* Al2La (#227), Al self-interstitial (Al_{i}): RPBE + transition-state theory with r²SCAN vibrations (remark: the same calculation in r2SCAN missed its lab check on diffusion in compounds; the barrier is too low for transition-state theory) log10 D_d (D_d in cm²/s, diffusivity of the defect itself, T = 300 °C) -3.8
* beta-silicon carbide, N interstitial defect (N_{i}), 3C polytype, charge +2, spin 1/2, about C2v symmetry, nucleus: Si with 4 C at 1.86 to 1.89 Å, 4.38 Å from the atom with the most spin, mean of 4 alike: DD-PBE0 on HSE06 geometries (remark: the isotropic part lacks core polarization) ²⁹Si Fermi contact term -5.31 MHz, A_dip(²⁹Si) (A∥ = A_iso + 2A_dip) -1.08 MHz
* interstitial H in amorphous In-Ga-Zn oxide (In:Ga:Zn = 4:2:3), 168-atom sample no. 2: r²SCAN + transition-state theory (remark: a learned potential made the glass; the activation energy is too high, to judge by measurements) activation energy for defect diffusion (charge +1, 100–400 °C) 1.47 eV, log₁₀(D₀ / cm² s⁻¹) for charge state +1, 100–400 °C -0.6
* amorphous InGaZnO4, H atom (neighbours In at 1.78 Å (which has 4 O), In at 2.17 Å (5 O); nearest O at 2.44 and 2.71 Å) at an O vacancy holding two H (charge 0; as two H on metals; the missing O was bonded to 1 In, 1 Ga and 1 Zn; nearest metals Ga at 1.9 Å, Zn at 2.3 Å, In at 2.5 Å, Ga at 2.8 Å and Ga at 3.1 Å): HSE06 on r²SCAN geometries (remark: such values missed their lab check, which had only other elements; a learned potential made the glass; includes a lasting rearrangement of the glass) ²H quadrupole coupling constant C_Q 0.058 MHz, η (EFG) 0.12
* amorphous In-Ga-Zn oxide (In:Ga:Zn = 1:4:1), In atom (neighbours O at 2.00, 2.06, 2.07, 2.19 and 2.64 Å; nearest metal Ga at 3.27 Å; 4.62 Å from the defect) at an O vacancy holding two H (charge +1; as H2; the missing O was bonded to 1 In and 2 Ga; nearest metals Ga at 2.1 Å, In at 2.5 Å, Ga at 2.6 Å, Ga at 2.9 Å and Ga at 3.4 Å): LAK on r²SCAN geometries (remark: a learned potential made the glass; this form is never the stable one in HSE06) s-projected atomic spin population (PAW sphere) 0.003 electrons, atomic p spin population (PAW sphere) 0.001 electrons, local d spin magnetization in the PAW sphere 0.000 electrons
* Ge-Ge bond cleavage in GeH(GeH3)F-GeH3 (a cluster model of germanium) by HF2⁻ in aqueous solution, plus 3 explicit H2O, etchant conc. 1 M, proceeding associatively: PBE0-D3(BJ)/SMD//B3LYP-D4 (remark: this method missed its lab check; ωB97M-V's barriers for Ge and SiGe are far above those from measured etch rates) Gibbs free energy barrier at 25 °C (largest rise from the reactants or any preceding minimum) 141.3 kJ mol⁻¹, common logarithm of the transition-state theory (TST) rate per bond per second in 1 molar etchant at 25 °C -12.0
* polar orthorhombic (Pca21) ZrO2 with Be on 3.12% of the cation sites and compensating vacancies on 1.56% of the O sites, stress-free, one quasi-random Zr31BeO63 cell, lowest unconstrained path found for polarization reversal in 32 formula units: r2SCAN (remark: not checked against measurements) energy barrier to polarisation reversal, ΔE_b 20.1 meV per formula unit
* amorphous Si3N4 with 4.3×10¹⁴ cm⁻² NH2 and 4.3×10¹⁴ cm⁻² NH, reaction [C2H3O2]* + HfCp(OMe)3 → OMe* + [C2H3O2]Hf(C5H5)(OMe)2 (HfCp(OMe)3 = (cyclopentadienyl)trimethoxohafnium) at a full inhibitor layer of acetic acid (bound by AcOH + NH2* → C2H3O2* + NH3; 4.3 per nm²), less one molecule per cell,, at a gas pressure of 10 Pa, in a 1.16 nm² simulation cell: transition-state theory on r²SCAN+rVV10 (remark: not checked against measurements; its edge-sharing tetrahedra may be unusually reactive; one patch of a glass that a learned potential made; the slab has a lower form; with estimated vibrations) log10 of the net turnover frequency in s⁻¹ at 150 °C, neglecting competing reactions -14.2, log10 of the net turnover frequency in s⁻¹ at 250 °C, neglecting competing reactions -12.7, log10 of the net turnover frequency in s⁻¹ at 350 °C, neglecting competing reactions -11.7